Simulation summary

Calculations on the etch step (*Si)GeBr3 + Br(g) → *Si• + GeBr4(g) (Br• breaking the last Ge-Si back bond, from the Ge side) on Si(111) capped by a monolayer of H, one on each topmost Si (1.15 nm² cell) with HSE06-D3(BJ)//r²SCAN+rVV10 (remark: not checked against measurements; without the halogen atom's spin-orbit coupling) yield an energy of adsorption before the reaction step (negative if bound) of -0.32 eV, a reaction energy from the separated reactants to the separated products of -0.12 eV and an energy of reaction from the isolated reactants to the adsorbed products, without desorption of -0.74 eV.